{"formula": "ordered Ba0.5Ca0.5PbSn2O6", "sg": "P4/mmm", "xc": "SCAN", "remark": "doubtful: it includes the strain energy of another functional's geometry", "ΔH_mix relative to BaPbSn2O6 (P4/mmm) and CaPbSn2O6 (P4/mmm) [meV per atom]": 3.761}